formula & theory & shortest adsorbate-to-substrate Zr–Si bond distance [Å] & shortest zirconium-zirconium bond from adsorbate to surface [Å] & shortest adsorbate-to-substrate N–Zr bond distance [Å] & longest Zr–N bond in the adsorbed species [Å] & longest C–N bond in the adsorbed species [Å] & zirconium–carbon bond length in the adsorbate [Å] \\
\hline
Zr(N(CH3)2)2 adsorbed on Si-terminated ZrSi2(021) (axes c < a < b) & rev-vdW-DF2 & 2.59 & 3.25 & 2.44 & 2.18 & 1.47 & 2.72 \\